Calculated properties

Compound; System; Theory; Remark; Result
aqueous-phase process Si(OH)(NH2)3 + H3PO4 → NH3 + Si(OH)(NH2)2(OP(O)(OH)2); undissociated solutes at 1 mol L⁻¹ in pure water, no explicit solvent molecules; r2SCAN-D4/SMD//B3LYP-D4; checked against only a few measurements; ΔrG(25 °C) -80.0 kJ mol⁻¹
the reaction Al(C2H5)Cl* → AlCl* + C2H5* on Al/Co-terminated CoAl(110); -; harmonic transition-state theory on RPBE//rev-vdW-DF2; -; "decadic logarithm of the forward rate coefficient in s⁻¹ at 200 °C 6.8; decadic logarithm of the forward rate coefficient in s⁻¹ at 300 °C 7.6; decadic logarithm of the forward rate coefficient in s⁻¹ at 400 °C 8.2; log10 of the reverse reaction rate per site in s⁻¹ at unit coverages and 300 °C 7.7"
w-Al0.75Sc0.25N with 6.25% Si and 2.08% compensating vacancies on the cation sublattice; (0001) film, εxx = εyy = +1%, single SQS cell (Al32Sc12Si3N48); DFT (PBEsol); not checked against measurements; "static dielectric tensor component ε11 = ε22 at constant strain (3 ∥ c) 9.96; static dielectric constant along c at fixed strain 13.83"
B-O bond-breaking reaction in wet etching of borosilicate glass (modeled as a B(OH)2-OSi(OH)3 cluster) by aqueous HF2⁻; plus 3 explicit H2O, etchant conc. 1 M, proceeding associatively; LC-ωPBE-D3(BJ)/SMD//B3LYP-D4; "this method missed its lab check; a lower path may exist"; "Gibbs energy of activation at 25 °C taken as the largest increase from the reactants or any preceding minimum 42.3 kJ mol⁻¹; decadic logarithm of the Eyring–Polanyi rate per bond in s⁻¹ at 25 °C with etchant at 1 mol dm⁻³ 5.4"
dissociation of adsorbed NC(O)O into adsorbed NCO and O on Cu(111); -; rev-vdW-DF2; not checked against measurements; ΔE_rxn (species adsorbed separately) -0.84 eV
dissociation of adsorbed CH2CCCCH into adsorbed CHCCCCH and H on Mo(110); -; harmonic transition-state theory on RPBE//rev-vdW-DF2; -; "decadic logarithm of the forward rate coefficient in s⁻¹ at 200 °C 6.8; decadic logarithm of the forward rate coefficient in s⁻¹ at 300 °C 7.8; decadic logarithm of the forward rate coefficient in s⁻¹ at 400 °C 8.5; log10 of the reverse reaction rate per site in s⁻¹ at unit coverages and 300 °C 4.3"
bare Ru(0001); "reaction Hf(MeCp)2Me(OMe) → C14H19HfO* + H* (by C-H scission; Hf(MeCp)2Me(OMe) = methoxo(methyl)bis(methylcyclopentadienyl)hafnium) at a full inhibitor layer of (dimethylamino)trimethylsilane (bound by SiMe3(NMe2) → SiC5H14N* + ½ H2; 1.9 per nm²), 1.57 nm² cell, gas at 10 Pa"; transition-state theory on optB88-vdW//r2SCAN+rVV10; "not checked against measurements; an unconfirmed saddle; the inhibitors move aside, over an unknown barrier; with estimated vibrations"; "Arrhenius activation energy referenced to the adsorbed state at 250 °C 0.83 eV; decadic logarithm of the rate coefficient in s⁻¹ for reaction out of the adsorbed state at 250 °C 2.5; common logarithm of the rate coefficient for the reverse process (per second) at 250 °C 9.9; lg of the reactive collision probability at the surface at 250 °C -9.1"
Al(C2H5)2Cl* → Al(C2H5)Cl* + C2H5* on Al/Ir-terminated IrAl(110); -; rev-vdW-DF2; this method puts whole depositions too far uphill; ΔE_rxn (species adsorbed separately) -0.29 eV